We ran r2SCAN with independent particles and HSE06's gap, at long wavelengths on α-TeO2 in P41212 and found that its independent-particle birefringence Δn in the long-wavelength limit is 0.116 and its zero-frequency IPA refractive index n(0) is 2.21. Measurements on it find a size of the birefringence of 0.16 (paratellurite, single crystal, at 589 nm) and a refractive index of 2.26 (at 633 nm).
We ran r2SCAN with independent particles and HSE06's gap, at long wavelengths on Zn₂Mo₃O₈ in P2₁3, #198 and found that its independent-particle birefringence Δn in the long-wavelength limit is 0.000 and its zero-frequency IPA refractive index n(0) is 2.69.
When CuSe3Br in Pmna is calculated with r2SCAN+rVV10 with independent particles and HSE06's gap, at long wavelengths, the independent-particle birefringence Δn in the long-wavelength limit is 0.508 and the zero-frequency IPA refractive index n(0) is 2.69.
When BaSrTi2O6 in Fm-3m is calculated with r2SCAN with independent particles and HSE06's gap, at long wavelengths, the independent-particle birefringence Δn in the long-wavelength limit is 0.000 and the zero-frequency IPA refractive index n(0) is 2.27. When Ba0.5Sr0.5TiO3 (alloy, Pm-3m) is measured, the refractive index is 2.45 (film, at 470 nm, 298 K).
When NaGe₂N₃ in Cmc2₁, #36 is calculated with r2SCAN+rVV10 with independent particles and HSE06's gap, at long wavelengths, the independent-particle birefringence Δn in the long-wavelength limit is 0.049 and the zero-frequency IPA refractive index n(0) is 2.08.
We ran r2SCAN+rVV10 with independent particles and HSE06's gap, at long wavelengths on Sn3S2Br2 in C2/m and found that its independent-particle birefringence Δn in the long-wavelength limit is 0.186 and its zero-frequency IPA refractive index n(0) is 2.93.
We ran r2SCAN with independent particles and HSE06's gap, at long wavelengths on NaY₃SiS₇ in P6₃, #173 and found that its independent-particle birefringence Δn in the long-wavelength limit is 0.021 and its zero-frequency IPA refractive index n(0) is 2.47.
We ran r2SCAN with independent particles and HSE06's gap, at long wavelengths on Ba₃Ge₂O₄Te₃ in R3m, #160 and found that its independent-particle birefringence Δn in the long-wavelength limit is 0.130 and its zero-frequency IPA refractive index n(0) is 2.22.
When NaSn₂Br₅ in P2₁/m, #11 is calculated with r2SCAN+rVV10 with independent particles and HSE06's gap, at long wavelengths, the independent-particle birefringence Δn in the long-wavelength limit is 0.101 and the zero-frequency IPA refractive index n(0) is 2.13.
When Ba3BeO3Te in P63/mmc is calculated with r2SCAN with independent particles and HSE06's gap, at long wavelengths, the independent-particle birefringence Δn in the long-wavelength limit is 0.071 and the zero-frequency IPA refractive index n(0) is 1.98.
We ran r2SCAN+rVV10 with independent particles and HSE06's gap, at long wavelengths on GeSe in Cmc21 and found that its independent-particle birefringence Δn in the long-wavelength limit is 0.989 and its zero-frequency IPA refractive index n(0) is 5.05. Measurements on GeSe (Pnma) find a refractive index of 4.25 (at 589 nm).
We ran r2SCAN with independent particles and HSE06's gap, at long wavelengths on Sb₈O₁₁ in Imm2, #44 and found that its independent-particle birefringence Δn in the long-wavelength limit is 0.171 and its zero-frequency IPA refractive index n(0) is 2.17.
When SiClF₂ in P1̄, #2 is calculated with r2SCAN+rVV10 with independent particles and HSE06's gap, at long wavelengths, the independent-particle birefringence Δn in the long-wavelength limit is 0.094 and the zero-frequency IPA refractive index n(0) is 1.64.
We ran r2SCAN with independent particles and HSE06's gap, at long wavelengths on Zn₂GeSe₂S₂ in Fmm2, #42 and found that its independent-particle birefringence Δn in the long-wavelength limit is 0.048 and its zero-frequency IPA refractive index n(0) is 2.45.